At the r2SCAN with HSE06 band edges level, amorphous ZrO₂ covered by largely disordered BaLa (remark: a learned potential made the glass; doubtful) shows a hole injection barrier of 4.388 eV.
According to r2SCAN+rVV10, Fm-3m NiSi2(111) on R-3m PdCoO2(0001) has an interfacial work of separation of 4.84 J/m2, a minimum atom–atom distance between film and substrate of 2.19 angstrom and a contact potential of 0.01 eV.
According to r2SCAN+rVV10 with HSE06 band edges, a Co (0001) coating on BN (110) (zinc blende type) has an electron injection barrier of 3.04 eV.
According to r2SCAN+rVV10, I4/mmm MoSi2(110) on Cmc21 Bi2SiO5(100) has a minimum atom–atom distance between film and substrate of 1.69 angstrom and an interface dipole (ID) of -0.25 eV.